Formula & System & Method & Remark & Result \\
\hline
amorphous TiO2 with 4.1 OH per nm² & reaction MoCl5 → MoCl4* + Cl* at a full inhibitor layer of 3-hexyne (bound by hexyne + H* → C6H11*; 2.7 per nm²), less one molecule per cell,, 1.46 nm² cell, gas at 10 Pa & transition-state theory on rev-vdW-DF2//r2SCAN+rVV10 & not checked against measurements; an unconfirmed saddle; one patch of a glass that a learned potential made; the product can fall back, so it assumes a further step that takes 1 s; with estimated vibrations & log10 of the net turnover frequency in s⁻¹ at 250 °C, neglecting competing reactions -3.8; log10 of the net turnover frequency in s⁻¹ at 400 °C, neglecting competing reactions -6.1; log10 of the net turnover frequency in s⁻¹ at 550 °C, neglecting competing reactions -7.5 \\
the intermediate in the aqueous cleavage of the Si-C bond of Si(CH2SiH3)2F-CH2SiH3 (a cluster model of SiC or SiCO) by HF & 3 further explicit waters, etchant at 1 mol/L, associative path; at this point: adduct & B3LYP-D4/C-PCM & - & Si(central)–C(leaving) bond length 1.887 Å \\
the gas-phase dissociation W(OH)3 → W(OH)2 + OH & - & PBE0-D3(BJ)//ωB97X-D3(BJ) & not checked against measurements; a ground state's spin is unsure & D_0 4.41 eV \\
polar orthorhombic (Pca21) ZrO2 with Ge on 6.25% of the cation sites & zero stress, single Zr30Ge2O64 SQS, single domain, axis 1 ∥ long axis, axis 3 ∥ P (fluorite reference) & DFT (PBEsol) & not checked against measurements & piezoelectric tensor component d33 -2.3 pm/V; piezoelectric tensor component d31 -5.2 pm/V; piezoelectric tensor component d32 -3.1 pm/V; piezoelectric tensor component d15 -6.1 pm/V; piezoelectric tensor component d24 13.9 pm/V; piezoelectric strain coefficient d33,f of a laterally clamped film, along c -4.78 pm/V \\
gaseous SnH2Br2 & name: dibromodihydridotin & ωB97M-V//ωB97X-D3(BJ) & - & contribution of bromine 4p atomic orbitals to the molecular orbital that loses an electron on vertical ionization 99 %; root-mean-square (RMS) radius of the orbital from which the electron is removed in vertical ionization 2.3 Å \\
a-Si3N4 surface bearing 4.3 NH2 groups and 4.3 NH groups per nm² & tricarbonyl(cycloheptatriene)molybdenum adsorbed on a full inhibitor layer of butanal (bound by butanal → C4H8O*; 0.9 per nm²), A = 1.16 nm² per cell & transition-state theory on ωB97M-V//r2SCAN+rVV10 & not checked against measurements; one patch of a glass that a learned potential made; the slab has a lower form; with estimated vibrations & Arrhenius E_a for molecular desorption at 250 °C 0.87 eV; base-10 logarithm of the rate constant for desorption of the intact molecule in s⁻¹ at 150 °C 7.6; base-10 logarithm of the rate constant for desorption of the intact molecule in s⁻¹ at 250 °C 9.6; base-10 logarithm of the rate constant for desorption of the intact molecule in s⁻¹ at 350 °C 10.9 \\
amorphous In-Ga-Zn oxide (In:Ga:Zn = 3:2:1) & O atom (neighbours Ga at 1.91 Å (which has 4 O), In at 2.10 Å (6 O), In at 2.11 Å (5 O); 2.44 Å from the defect) at an O vacancy holding one H (charge -1; as H on metal; the missing O was bonded to 2 In and 2 Ga; nearest metals Ga at 2.0 Å, In at 2.1 Å, In at 2.2 Å, Ga at 2.2 Å and In at 3.5 Å) & LAK ΔSCF on r2SCAN geometries & not checked against measurements; a learned potential made the glass; metals trap two of the electrons, and in HSE06 such forms are almost never as stable as charge +1; without the cell's charged background, about 0.2 eV higher per unit of positive charge & O 1s BE shift vs. mean O BE of the defect-free film -0.67 eV \\
perovskite SrTiO3 with 1 Ti replaced by Zr in a supercell of 4 formula units & stress-free, space group P1, pseudocubic axes a ≤ b ≤ c & PBEsol on r2SCAN+rVV10 geometries & this method missed its lab check; its symmetry isn't settled & a-axis high-frequency permittivity ε_∞ 5.68; b-axis optical permittivity 5.68; optical dielectric constant along the c axis 5.51 \\
substitutional Cl on Ti sites at the (131) twin boundary in C54 TiSi2 & 2.74 solute atoms per square nanometre, a-axis shortest, c-axis longest & DFT (r2SCAN) & the solute changed the boundary's structure & nearest-neighbour Cl–Ti spacing (minimum) 2.37 Å; nearest-neighbour Cl–Si spacing (minimum) 2.45 Å; Bader charge q_B of the Cl impurity -0.81 e; extra boundary-normal displacement of the grains compared with the clean boundary (positive = expansion) 0.34 Å \\
H-terminated GaN(0001)-(2×2) with N adatoms & reaction CH3(g) + H* → CH4(g) (abstraction by a radical) at a surface N adatom, A = 1.05 nm² per surface cell & rev-vdW-DF2//r2SCAN+rVV10 & r2SCAN+rVV10 missed its lab check on barriers; a higher saddle may lie on the way; an electron probably moves on adsorption; the barrier may be largely the molecule's release from another site; the surface has already gained unpaired spins & activation barrier relative to the adsorbed state 1.08 eV \\
α-cristobalite SiO2(101) with 4.9 single silanols per nm² & etch step (*O)3Si(OCH3) + HF(g) + H2O(g) → (*O)3SiF + CH3OH(g) + H2O(g) (HF replacing OCH3, with H2O as the proton's relay), 1.63 nm² cell & transition-state theory on HSE06-D3(BJ)//r2SCAN+rVV10 with a ωB97M-V cluster correction & r2SCAN+rVV10 missed its lab check on barriers & log10(k/s⁻¹) for barrier crossing from the adsorbed state at 25 °C -10.6; log10(k/s⁻¹) for barrier crossing from the adsorbed state at 250 °C -1.5; log10(k/s⁻¹) for barrier crossing from the adsorbed state at 600 °C 3.3 \\
bare (110) face of RuAl & surface Ru atom (bonded to 6 Al and 4 Ru, and to 2 C of the adsorbate; 0.2 Å above the adsorbate-free surface's top heavy atom) beside intact adsorbed hexafluoroacetylacetone (enol), 1.00 nm⁻² coverage & RPBE ΔSCF on r2SCAN+rVV10 geometries & its lab check passed, but had no case like this; its calibration, in a metal, may not carry over & BE(Ru 3d5/2) relative to the Fermi edge with single-line experimental calibration 279.02 eV \\
interstitial H atom beneath the CoSi2(111) surface with Si termination & least strongly bound atom of the H adlayer (10.1 nm⁻², 5 per cell), lowest-energy site at a depth of 2.58 to 5.16 Å, other adatoms remaining on the surface & r2SCAN+rVV10 on rescaled rev-vdW-DF2 geometries & the same calculation in rev-vdW-DF2 missed its lab check on pure metals; the thin clean slab is slightly more stable with its upper planes slid & energy relative to adsorbed H 1.30 eV \\
two-atom system of uncharged H and Ar in free space & spin treatment: unrestricted, state: lowest found & scalar-relativistic r2SCAN & - & N_α − N_β at R = 2 Å 1; N_α − N_β at R = 2.2 Å 1; N_α − N_β at R = 2.4 Å 1; N_α − N_β at R = 2.6 Å 1 \\
O2 on hydroxylated rutile SnO2(110) (4.7 terminal OH, 4.7 bridging OH per nm²) & molecular adsorption, coverage 0.78 nm⁻² & ωB97M-V//r2SCAN+rVV10 & not checked against measurements; depends on the slab's thickness & adsorption energy, defined as E(adsorbate/surface) − E(surface) − E(free adsorbate) -0.14 eV \\
the reaction Al(CH3)* → Al* + CH3* on W(110) & - & rev-vdW-DF2 & this method missed its lab check; no saddle, as the path falls straight to the products & energy barrier of the proposed pathway from the adsorbed reactant 0.64 eV \\